Within GGA-PBEsol, Cs2KLi3Se3O12 in Imm2 is found to have a highest Gamma-point phonon wavenumber of the calculated cell of 932.2 cm-1. The neutral O interstitial in Hf2GaN in #194 (simulation box of 32 atoms) was studied in r²SCAN, where its D(E) averaged from about 0.4 eV below to about 0.4 eV above E_F equals 0.285 states/eV per atom. A (11-20)-oriented surface of dihafnium sulfide in #194 (6.7-Å-thick slab) was studied in GGA-PBEsol, where its work function φ equals 3.52 eV. A 2D sheet of Sn3S4Se2 in #12 (1-layer slab) was studied in DFT-LDA, where its electron affinity χ equals 5.43 eV. Within rVV10, YInSe3 in P3m1 is found to have an enthalpy of formation of -1.17 eV atom⁻¹. A (100)-oriented surface of TaMo in #12 (11.9-Å-thick slab) was studied in MS0 (remark: doubtful), where its D(E) averaged from about 0.2 eV below to about 0.2 eV above E_F equals 0.725 states/eV per atom. Np2SO in #123 was studied in MS-PBEl (remark: doubtful: it includes the strain energy of another functional's geometry), where its ΔE_mix vs. Fm-3m NpS and Fm-3m NpO equals 191.4 meV per atom. Within r²SCAN, a neutral Al vacancy (site 4 of 4) in GaAl4B3N8 in #8 (pure-element reservoirs, 32-atom supercell) is found to have a defect formation energy of 8.65 eV. A Ge dopant on a Sn site (6-fold site) in SrSn2Te3 in #26 (1-in-8 replacement) was studied in N12 (remark: doubtful: it includes the strain energy of another functional's geometry), where its substitutional energy equals 0.44 eV. MgAlFe2Ni4C2 in I4/mmm was studied in HSE, where its D(E) averaged from about 0.4 eV below to about 0.4 eV above E_F equals 0.218 states/eV per atom, its highest Gamma-point phonon wavenumber of the calculated cell equals 896.7 cm-1, its VRH Poisson's ratio equals 0.278, its isotropic aggregate V_P equals 7.485 km/s, its transverse sound velocity v_t of the polycrystalline aggregate equals 4.153 km/s and its Debye temperature Θ_D from the average sound velocity equals 632.4 K. The neutral H interstitial in Ca2Pt3Zn in #166 (pure-element reservoirs, 24-atom supercell) was studied in PET-OMat-S (machine-learned potential), where its defect formation energy equals 0.12 eV. Within MS0, the (11-20) surface of CaGeSeO6 in P312 (4.9 Å film) (remark: doubtful: it includes the strain energy of another functional's geometry) is found to have a surface energy σ of 0.84 J/m². Within PET-OMAD-S (machine-learned potential), a neutral Zn vacancy in BaCaZnSb2 in #36 (pure-element reservoirs, 30-atom supercell) is found to have a defect formation energy of 1.60 eV. A neutral Al-on-Mg antisite in MgInAl in #107 (simulation box of 27 atoms) was studied in GGA-PBEsol, where its D(E) averaged from about 0.4 eV below to about 0.4 eV above E_F equals 0.454 states/eV per atom. Ti3MoCo2SiGe2 in #6 was studied in BEEF-vdW (remark: doubtful: the cell and its end members may not have kept one structure), where its ΔE_mix vs. Amm2 Ti3MoCo2Si3 and Amm2 Ti3MoCo2Ge3 equals 11.69 meV per atom. C substituting for N (next to 1 Al) in In3AlN3P in P3m1 (1 in 12) was studied in GGA-PBEsol, where its D(E) averaged from about 0.4 eV below to about 0.4 eV above E_F equals 0.078 states/eV per atom.